First-principles data

1. amorphous Ga-Zn oxide (Ga:Zn = 1:2), Zn atom (with a share of the trapped electrons; neighbours O at 1.95, 1.97 and 2.07 Å; nearest metal Zn at 2.48 Å; 1.73 Å from the defect) at an O vacancy (charge 0; the missing O was bonded to 4 Zn; nearest metals Zn at 1.4 Å, Zn at 1.4 Å, Zn at 1.7 Å, Zn at 3.1 Å and Zn at 3.4 Å): HSE06 on r2SCAN geometries (remark: such values missed their lab check; a learned potential made the glass) C_Q (e²qQ/h) of ⁶⁷Zn 25.4 MHz, quadrupolar asymmetry parameter η<sub>Q</sub> 0.09